Computed values

[rev-vdW-DF2] W(CO)6 adsorbed on the bare (110) facet of Mo, adsorbed as the whole molecule, 0.89 per square nanometre (remark: partly dissociated, with a bond stretched by over 18%): shortest W-Mo bond length between adsorbate and surface = 2.71 angstrom